[Hartree-Fock] In6NPAs4 (space group C2), Fe_In center (site 3 of 3), on 1 of 24 sublattice sites: total magnetic moment per cell = 3 Bohr magnetons, largest atomic spin magnetic moment = 4.502 Bohr magnetons
[HSEsol] Fe6Ta2B (space group Fm-3m), V_B^× center, 36 atoms/cell (remark: doubtful): total magnetic moment per cell = 35.86 Bohr magnetons
[PBEsol+SOC] Lu2Si2O7 (space group C2/m), Hf_Lu center, on 1 of 6 sublattice sites: total magnetic moment per cell = 0.914 Bohr magnetons, maximum absolute site-resolved orbital moment m_orb = 0.145 Bohr magnetons
[PBEsol] BiTaLi2O6 (space group R3), Zr_Ta center, on 1 of 7 sublattice sites (remark: doubtful: the moment doesn't fit the electron count, so bands are partly filled on this k-mesh): total magnetic moment per cell = 0.888 Bohr magnetons, largest atomic spin magnetic moment = 0.046 Bohr magnetons
[r2SCAN] In4NP2As (space group P1), Pb substituting for In (site 3 of 4), 1 in 16 (remark: doubtful: the moment doesn't fit the electron count, so bands are partly filled on this k-mesh): total magnetic moment per cell = 0.781 Bohr magnetons, largest atomic spin magnetic moment = 0.172 Bohr magnetons
[HISS] ZnRuMn2N (space group P4/mmm), In_Zn center, on 1 of 8 sublattice sites: total magnetic moment per cell = 4.163 Bohr magnetons, largest atomic spin magnetic moment = 3.542 Bohr magnetons
[r²SCAN+D3(BJ)-ATM] AlLuY2O6 (space group R-3), H_i^× center, 30 atoms/cell: total magnetic moment per cell = 1 Bohr magnetons, largest atomic spin magnetic moment = 0.155 Bohr magnetons
[r2SCAN] wadsleyite (Mg2SiO4), Mn_Mg center (site 1 of 3), on 1 of 8 sublattice sites: total magnetic moment per cell = 5 Bohr magnetons, largest atomic spin magnetic moment = 4.319 Bohr magnetons
[BEEF-vdW] TiCr2O4 (space group C2/c), V_Ti^× center, 28 atoms/cell: total magnetic moment per cell = 0.001 Bohr magnetons, largest atomic spin magnetic moment = 3.354 Bohr magnetons
[r²SCAN-L] tavorite-type NiLiSO4F, V_O^× center (site 1 of 4), 32 atoms/cell: total magnetic moment per cell = 0.000 Bohr magnetons, largest atomic spin magnetic moment = 1.681 Bohr magnetons
[r2SCAN] CuFrCl3 (space group C2/c), O_Cl center (5-fold site), on 1 of 18 sublattice sites: total magnetic moment per cell = 5 Bohr magnetons, largest atomic spin magnetic moment = 0.634 Bohr magnetons
[PBEsol] Bi2SrO6 (space group P6_3/mcm), V_Bi^× center, 36 atoms/cell: total magnetic moment per cell = 5 Bohr magnetons, largest atomic spin magnetic moment = 0.788 Bohr magnetons
[r2SCAN] wolframite-type TaGaO4 (space group P2/c), H_O center (next to 2 Ga and 1 Ta), on 1 of 16 sublattice sites: total magnetic moment per cell = 1 Bohr magnetons
[r²SCAN+D3(BJ)] NbRb2Cl6 (space group Fm-3m), vanadium dopant on a Nb site, on 1 of 4 sublattice sites: total magnetic moment per cell = 4 Bohr magnetons
[LDA] Sn2HfGeO8 (space group P-4m2), N_O center (next to 1 Hf and 2 Sn), on 1 of 16 sublattice sites: total magnetic moment per cell = 0.993 Bohr magnetons, largest atomic spin magnetic moment = 0.291 Bohr magnetons
[PBEsol] hexagonal CrSi2, Y_Cr center, on 1 of 9 sublattice sites (remark: doubtful: the moment doesn't fit the electron count, so bands are partly filled on this k-mesh): total magnetic moment per cell = 0.777 Bohr magnetons, largest atomic spin magnetic moment = 0.146 Bohr magnetons
[r2SCAN] ordered Cd0.25Zn0.75O (space group Pm), Ag_Cd center (site 2 of 2), on 1 of 4 sublattice sites: total magnetic moment per cell = 1 Bohr magnetons, largest atomic spin magnetic moment = 0.285 Bohr magnetons
[r2SCAN] InAlO3 (space group R3), neutral In vacancy (3-fold site), 40-atom cell: total magnetic moment per cell = 3 Bohr magnetons, largest atomic spin magnetic moment = 0.629 Bohr magnetons
[PBEsol] double perovskite OsFeCa2O6 (space group P2_1/c), Ta_Os center, on 1 of 4 sublattice sites (remark: doubtful): total magnetic moment per cell = 11 Bohr magnetons, largest atomic spin magnetic moment = 3.671 Bohr magnetons
[r²SCAN+D3(BJ)] YHBr2 (space group R3m), H_i^× center, 28 atoms/cell: total magnetic moment per cell = 1 Bohr magnetons, largest atomic spin magnetic moment = 0.064 Bohr magnetons
[r²SCAN+rVV10] ordered Ga0.4Al0.6N (space group I-4m2), Pb_Al center (site 1 of 2), on 1 of 15 sublattice sites: total magnetic moment per cell = 1 Bohr magnetons, largest atomic spin magnetic moment = 0.170 Bohr magnetons
[optPBE-vdW] UOS (space group P4/nmm), Br_S center, on 1 of 8 sublattice sites: total magnetic moment per cell = 16.59 Bohr magnetons, largest atomic spin magnetic moment = 2.056 Bohr magnetons
[r2SCAN] CdCu2SiS4 (space group Pmn2_1), Rh_Cu center, on 1 of 8 sublattice sites: total magnetic moment per cell = 2 Bohr magnetons, largest atomic spin magnetic moment = 1.229 Bohr magnetons
[r2SCAN] CuLi2AsS4 (space group I-42m), Cl_S center, on 1 of 20 sublattice sites: total magnetic moment per cell = 1 Bohr magnetons, largest atomic spin magnetic moment = 0.116 Bohr magnetons